A Ga atom (with a share of the trapped electrons; neighbours O at 1.87, 1.91 and 1.93 Å; nearest metal Zn at 2.51 Å; 1.66 Å from the defect) at an O vacancy (charge 0; the missing O was bonded to 1 Ga and 3 Zn; nearest metals Zn at 1.4 Å, Ga at 1.7 Å, Zn at 1.9 Å, Zn at 2.4 Å and Zn at 3.4 Å) in amorphous Ga-Zn-O with Ga:Zn = 1:2 was studied in DFT (r2SCAN) (remark: a learned potential made the glass), where its n<sub>s</sub>(defect) − n<sub>s</sub>(no defect) within the same atom's sphere equals 0.09.
A Ga atom (with a share of the trapped electrons; neighbours O at 1.91, 1.93, 1.93 and 2.32 Å; nearest metal Ga at 2.59 Å; 1.78 Å from the defect) at an O vacancy (charge 0; the missing O was bonded to 3 Ga and 1 Zn; nearest metals Ga at 1.4 Å, Ga at 1.8 Å, Ga at 2.4 Å, Zn at 2.5 Å and Ga at 3.7 Å) in amorphous oxide with a metal composition of In:Ga:Zn = 1:4:1 was studied in DFT (r2SCAN) (remark: a learned potential made the glass), where its n<sub>s</sub>(defect) − n<sub>s</sub>(no defect) within the same atom's sphere equals 0.08.